Calculated properties

Formula  Case  Theory  Remark  Total electron-impact ionization cross section at 50 eV [Å²]  Total electron-impact ionization cross section at 70 eV [Å²]  Total electron-impact ionization cross section at 100 eV [Å²]  Total electron-impact ionization cross section at 200 eV [Å²]  Total electron-impact ionization cross section at 500 eV [Å²]  Total electron-impact ionization cross section at 1000 eV [Å²]
gaseous Co(CO)2(NO)(NMe3)  name: dicarbonyl(nitrosyl)(trimethylamine)cobalt  binary-encounter-Bethe (BEB) theory on Hartree-Fock orbitals with an ωB97M-V threshold  not checked against measurements; its ionization threshold is unsure; spin-contaminated  17.5  19.7  20.2  17.4  11.0  6.90
gaseous TiCpBr  name: bromo(cyclopentadienyl)titanium  binary-encounter-Bethe (BEB) theory on G0W0 levels//ωB97X-D3(BJ)  not checked against measurements  19.6  20.3  19.5  15.2  8.85  5.35
gaseous RhCp(PMe3)  name: (cyclopentadienyl)(trimethylphosphine)rhodium  binary-encounter-Bethe (BEB) theory on G0W0 levels//ωB97X-D3(BJ)  not checked against measurements; a ground state's spin is unsure  34.0  35.2  33.8  26.4  15.3  9.23
gaseous ZrOI  name: iodooxozirconium  binary-encounter-Bethe (BEB) theory on G0W0 levels//ωB97X-D3(BJ)  not checked against measurements  12.8  12.8  12.0  9.13  5.22  3.13
gaseous Hf(OH)  name: hydroxohafnium  binary-encounter-Bethe (BEB) theory on G0W0 levels//ωB97X-D3(BJ)  not checked against measurements  8.98  8.82  8.18  6.21  3.58  2.16
gaseous SiEt(NMe2)3  name: tris(dimethylamino)(ethyl)silane  binary-encounter-Bethe (BEB) theory on G0W0 levels//ωB97X-D3(BJ)  not checked against measurements  34.0  35.8  34.6  27.2  15.8  9.53
gaseous MgCl(NEt2)  name: chloro(diethylamido)magnesium  binary-encounter-Bethe (BEB) theory on G0W0 levels//ωB97X-D3(BJ)  not checked against measurements  19.8  20.6  19.7  15.3  8.78  5.28
gaseous Ru(NH2)3  name: triamidoruthenium  binary-encounter-Bethe (BEB) theory on G0W0 levels//ωB97X-D3(BJ)  not checked against measurements  15.7  16.5  16.0  12.8  7.62  4.64